trigonal CdHgTe$_2$ (space group #156) (+1% (0001) biaxial strain) was studied in LDA, where its lowest optical phonon at the zone centre (negative if imaginary) equals 22.74 cm⁻¹.
Within PET-MAD-S 1.6 (machine-learned potential), orthorhombic As$_2$Ca$_2$CsK (space group #47) is found to have an energy of formation of -0.8 eV per atom.
Within PET-MAD-S 1.6 (machine-learned potential), orthorhombic BaO$_6$SnSrTi (space group #47) (+1.2% (100) biaxial strain) is found to have a volume of 13 Å³ per atom.
triclinic Al$_3$GaN$_4$ (space group #1) (ordered Cm structure with 42% unlike-atom pairs) was studied in SCAN (remark: doubtful: it includes the strain energy of another functional's geometry), where its energy relative to the Pm order equals 0.954 meV/atom.
As measured, Al (Fm-3m) has a bulk modulus of 75 GPa (adiabatic). Al (space group Fm-3m) was studied in PBEsol, where its bulk modulus equals 83 GPa.
Within PBE, rhombohedral potassium niobate (under uniaxial strain of -0.5% in the [11$\bar{2}$0] direction) is found to have a mean electron mass of 0.75 electron masses.
Within PBE, rhombohedral O$_8$Si$_3$Zr (space group #160) (at a pressure of 2 GPa) is found to have a lattice constant a of 5.431 Å, a lattice constant c of 28.01 Å, a density of 2.113 g/cm³, a mean distance to the nearest neighbour of 1.640 Å, a shortest distance from Si to its first shell of neighbours of 1.601 Å and a longest distance from Si to its first shell of neighbours of 1.645 Å.
Within PBE, cubic MgO$_6$ReSr$_2$ (space group #225) (at a pressure of 20 GPa) is found to have a density of states within about 0.2 eV of the Fermi level of 0.402 states/eV per atom and a spin polarisation near the Fermi level of 11.02 %.